Calculated properties

compound; system; theory; energy relative to the unstrained structure [meV per atom]; half-trace of the in-plane stress tensor (compression negative) [GPa]
dehydroxylated pyrophyllite (Al2Si4O11); +2.25% biaxial strain in the (001) plane; r2SCAN+D3(BJ); 12.87; 7.397